Computed values

* wurtzite GaN [P63mc], Ca on Ga's site next to Zn on Ga's site, charge -1, spin 1/2, about Cs symmetry, nucleus: Ga with 4 N at 1.91 to 1.96 Å, 3.42 Å from the atom with the most spin, mean of 2 alike: HSE06 hybrid DFT C_Q(⁶⁹Ga) -11.8 MHz, EFG asymmetry parameter η 0.62, integrated spin magnetization in the atom's Voronoi volume -0.002 electrons, site-projected net spin of p character (PAW sphere) -0.001 electrons